Computed values

TiIr₂Pd [P4/mmm] by DFT (r2SCAN) => C11 447 GPa, C12 180 GPa, C13 212 GPa, C33 409 GPa, C44 202 GPa, C66 196 GPa